Calculated properties

Within DFT-r2SCAN, a substitutional palladium impurity at the lanthanum site ($\mathrm{Pd_{La}}$) in hexagonal La$_2$O$_3$ in #164 (remark: this charge state isn't settled) is found to have a Bader charge of the Pd atom in charge state +3 of 1.30 e.
the gas-phase ion-pair formation e⁻ + MoCl5(OMe2) → MoCl4(OMe2)⁺ + Cl⁻ + e⁻ was studied in ωB97M-V//ωB97X-D3(BJ) (remark: not checked against measurements), where its thermodynamic threshold energy at 0 K equals 6.38 eV.
Within transition-state theory on r²SCAN+rVV10, the reaction Si-O + H2O → Si-OH + H-O of one molecule with one Si-O bond in amorphous SiOCN containing 11 atomic percent hydrogen (modeled as Si$_{40}$O$_{40}$N$_{18}$C$_{10}$H$_{14}$) (one representative bond, r = 1.66 Å, attacked atom Si (neighbors O ×2, N ×1, C ×1), leaving atom O (neighbors Si ×2, bond angle 120°)) (remark: not checked against measurements; the glass is a bond-switching model; may be several orders of magnitude too high; the attacked bond doesn't fully break; no tunnelling or back reaction) is found to have a log10 of the rate constant in s⁻¹ from the pre-reaction complex at 25 °C of -20.6 and a reaction rate per bond at 25 °C in equilibrium with a gas reservoir at 1 bar (log10 of the value in s⁻¹) of -20.8.
ZrO$_2$:La (Pca2₁, 6.25% cation-site substitution, 1.56% of O sites vacant for charge balance) ((111) thin film under 0% biaxial strain, one quasirandom Zr$_{30}$La$_2$O$_{63}$ supercell) was studied in HSE06 on r²SCAN+rVV10 geometries (remark: not checked against measurements), where its computed bandgap energy (counting any defect levels) equals 4.91 eV.
gaseous MoHCl3(PMe3)2 was studied in PBE0-D3(BJ), where its Mo-H bond distance, center to ligand equals 1.676 Å, its closest Mo-Cl separation between the central atom and its ligands equals 2.364 Å, its d$_{max}$(Mo-Cl), center to ligand equals 2.387 Å, its closest Mo-P separation between the central atom and its ligands equals 2.433 Å, its d$_{max}$(Mo-P), center to ligand equals 2.490 Å and its IAO net atomic charge on the central molybdenum atom equals 0.77 e.
Within DFT (LDA), gadolinium- and silicon-doped Pca2_1 ZrO$_2$ with the two dopants on 12.5% and 6.25% of the cation sites respectively and 3.12% of the O sites vacant for charge compensation (no applied stress, random alloy modelled by one Zr$_{26}$Gd$_4$Si$_2$O$_{62}$ SQS, single-domain, axis convention: 1 the longest axis, 3 parallel to P on the fluorite-referenced branch) (remark: not checked against measurements; the polar phase is strongly distorted; functionals disagree widely) is found to have a piezoelectric coefficient e$_{33}$ of -0.68 C/m².
Al(CH$_3$)$_2$Br on the Al-terminated (110) surface of Al$_3$Ti was studied in r²SCAN+rVV10//rev-vdW-DF2 (remark: the same calculation in rev-vdW-DF2 missed its lab check; an adsorbate has partly split; some starts fell apart, so it may be short-lived), where its E$_{ad}$ (negative = bound) equals -1.22 eV and its ΔE$_f$ [Al(s), HBr(g), CH$_4$(g), H$_2$(g) reference] equals -1.00 eV.
Within LC-ωPBE-D3(BJ)/SMD//B3LYP-D4, Si–N bond cleavage in Si(CH$_2$SiH$_3$)(OH)$_2$-NHSiH$_3$ (a cluster model of SiCN) by HF together with H$_3$O⁺ in aqueous solution (3 additional explicit water molecules, 1 M preassociated etchant, associative pathway) (remark: this method missed its lab check; ωB97M-V's Si-N barriers are far below those from measured etch rates) is found to have a Gibbs free energy of activation ΔG‡ at 25 °C for the greatest climb from the reactants or any previously reached minimum of 27.0 kJ mol⁻¹ and a log10 of the Eyring rate constant per bond (s⁻¹) at 25 °C and 1 M preassociated etchant of 8.1.